First-principles data

| Compound | Symmetry | System | Method | Result |
|---|---|---|---|---|
| MgCrAs2 | I-42d, no. 122 | - | GGA-PBE | total magnetic moment per atom 0.50 μ_B/atom |
| Li3ZnInGe2 | R3m, no. 160 | - | r²SCAN+rVV10 | density ρ 4.86 g/cc; energy relative to the most stable decomposition products 11 meV atom⁻¹; E_coh 2.81 eV atom⁻¹ |
| HfNi2Si3 | I4/mmm | - | r²SCAN | mean atomic volume 13.8 Å3/atom |
| MoReFeB2 | Cmmm | - | GGA-PBE | mean atomic volume 10.3 Å3/atom |
| Mn2BeB5 | Cm, no. 8 | - | r²SCAN | largest site-resolved magnetic moment 0.91 Bohr magnetons; magnetization 0.00 T; magnitude of the spin polarization at the Fermi level 0.0 %; energy advantage of parallel spin alignment over the best alternative arrangement -58 meV per magnetic atom |
| LiAgAl2S4 | Pc, no. 7 | - | mBJ | calculated minimum direct gap minus fundamental gap with the modified Becke–Johnson potential 0.19 eV |
| KIrCl2F4 | C2/c, no. 15 | - | a test of r²SCAN's magnetic order (no splitting calculated) | HSE06 mean altermagnetic band splitting 0.000 eV |
| KBi2CdO6 | P-1, no. 2 | - | r²SCAN+rVV10 | mean atomic volume 18.6 Å3/atom |
| Heusler LuPd2Pb | Fm-3m, no. 225 | - | r²SCAN | K0 111 GPa |
| LiCa3N5 | R3m | no spin | GGA-PBE | density ρ 2.61 g/cc; E_coh 4.23 eV atom⁻¹; density of states at the Fermi level 0.59 per eV per atom |
| KHf2Se6 | Immm, no. 71 | - | r²SCAN+rVV10 | density ρ 6.64 g/cc; energy relative to the most stable decomposition products -12 meV atom⁻¹; E_coh 4.70 eV atom⁻¹; density of states at the Fermi level 0.07 per eV per atom |
| Cs3LaBr6 | R-3c, no. 167 | - | r²SCAN | heat of formation -2.17 eV atom⁻¹ |